DFT results

[ωB97M-V/C-PCM//B3LYP-D4 with no outer waters and a literature proton hydration energy] equilibrium C4H3O4⁻(aq) ⇌ C4H2O4²⁻(aq) + H⁺(aq), ligand, in any protonation state: maleate (remark: the same calculation in ωB97M-V/SMD missed its lab check): acidity constant pK_a at 25 °C = 10.2
[r²SCAN] O-site N dopant in low-density a-InGaZnO4 (4.75 g/cc), EF at CBM, vs. ½N2 and ½O2, original O-site coordination: 1 Ga (1.80 Å) + 2 Zn (1.91, 2.10 Å) (remark: a learned potential made the glass; not checked against measurements, and a related check on crystals missed; one site in one model): formation energy in charge state +1 = 5.72 eV, formation energy in charge state -1 = 4.06 eV
[rev-vdW-DF2] dissociation of adsorbed CH3Cl into adsorbed CH3 and Cl on Rh(211) (remark: this method missed its lab check): barrier height from the adsorbed reactant to the transition state = 0.52 eV, transition-state energy relative to the gas-phase reactant = -0.35 eV
[r²SCAN] polar orthorhombic (Pca21) Hf0.5Zr0.5O2 with Se on 3.12% of the anion sites, unstressed, disorder represented by a single Hf16Zr16O62Se2 quasirandom cell (remark: not checked against measurements): computed VBM–CBM gap (counting any defect levels) = 2.56 eV
[ωB97X-D3(BJ)] gaseous Ge(OMe)4⁺, doublet, cation of: tetramethoxygermane: distance from the Ge centre to the nearest ligand O atom = 1.710 angstrom, max. central atom-ligand distance d(Ge-O) = 1.982 angstrom, θ_min(O–Ge–O) = 97 deg, maximum O-Ge-O angle = 118 deg
[rev-vdW-DF2] Cu/graphene (single adatom) (remark: the same calculation in r2SCAN+rVV10 missed its lab check on barriers): lowest hopping diffusion barrier = 0.007 eV
[r²SCAN] La-doped polar orthorhombic (Pca2_1) HfO2 with La on 6.25% of cation sites, compensating vacancies on 1.56% and uncompensated vacancies on 3.12% of the O sites, σ = 0, Hf30La2O61 SQS (one configuration), monodomain, direction 1 = longest axis, direction 3 = +P defined from the fluorite structure (remark: not checked against measurements): stiffness coefficient C44 = 89 GPa, stiffness coefficient C55 = 79 GPa, stiffness coefficient C66 = 112 GPa
[CCSD(T)//ωB97X-D3(BJ)] gas-phase dissociative ionization e⁻ + C6H5F → Ph⁺ + F + 2 e⁻, parent molecule: fluorobenzene: Eth (thermochemical, 0 K) = 13.64 eV
[r²SCAN] 3C-SiC:Sb (F-43m, [Sb] = 1.5×10²¹ cm⁻³, 3.12% of C sites), regularly spaced neutral dopants, constrained to the pristine r2SCAN cell, no SO coupling (remark: the same calculation in HSE06 missed its lab check): Drude effective mass of the dopant-free host with as many conduction electrons, modelled with rigid bands = 0.372 m0, rigid-band unscreened plasma energy of the pristine host at equal electron density = 2.37 eV
[r²SCAN] non-crystalline In–Ga–Zn oxide with [In]:[Ga]:[Zn] = 2:1:2, Ga atom (bonded to 4 O; 3.24 Å from the defect) at interstitial H (charge -1; as H on metal; nearest metals Ga at 1.6 Å, Ga at 2.1 Å, Zn at 2.9 Å, Ga at 3.2 Å and Ga at 3.2 Å) (remark: such values missed their lab check; a learned potential made the glass; usually not the lowest form at this charge): ⁷¹Ga QCC (C_Q) = 26.4 MHz, ηQ = 0.57
[r²SCAN+rVV10//rev-vdW-DF2] dissociation of adsorbed WO2 into adsorbed WO and O on W(110) (remark: the same calculation in rev-vdW-DF2 missed its lab check): barrier height from the adsorbed reactant to the transition state = 0.86 eV, transition-state energy relative to the gas-phase reactant = -6.06 eV
[LAK on r²SCAN geometries] amorphous gallium-zinc oxide (1:2 Ga:Zn), Ga atom (neighbours O at 1.87, 1.96, 2.00 and 2.21 Å; nearest metal Zn at 2.86 Å; 1.7 Å from the defect) with the most spin in its sphere at an O vacancy (charge +1; the missing O was bonded to 1 Ga and 2 Zn; nearest metals Ga at 1.7 Å, Zn at 1.9 Å, Zn at 2.3 Å, Ga at 3.0 Å and Ga at 3.5 Å) (remark: a learned potential made the glass; this form is never the stable one in HSE06): s-channel spin population in the atom's projector augmented-wave sphere = 0.104 electrons, spin-up minus spin-down p occupancy of the atom's PAW sphere = 0.078 electrons, d-orbital spin population in the atom's PAW sphere = 0.004 electrons